First-principles data

We ran LDA on a neutral Sn monovacancy (V_Sn) (site 2 of 2) in SnGe₃ (P3m1) (32-atom simulation cell) (remark: doubtful) and found that its density of states N(E) averaged over approximately EF ± 0.4 eV is 0.235 states/eV per atom.
When substitutional Cu on the Ru site (Cu_Ru) in LaRu₂P₂ (I4/mmm) (1 of 10 replaced) is calculated with PBEsol, the density of states N(E) averaged over approximately EF ± 0.4 eV is 0.559 states/eV per atom.